According to DFT-LDA, ordered Ga0.5Al0.5BP2 in Pm, no. 6 (remark: doubtful) has an electron effective mass of 0.33 m_e.
According to r2SCAN meta-GGA, Ba2Ag2SeTeBr2 in P4mm has an electron effective mass of 0.34 m_e.
According to DFT-LDA, BaCdPt2O6 in Amm2, no. 38 has an electron effective mass of 1.22 m_e.
According to DFT (PBEsol), SrPdF6 in Fm-3m, no. 225 (remark: doubtful) has an electron effective mass of 1.55 m_e.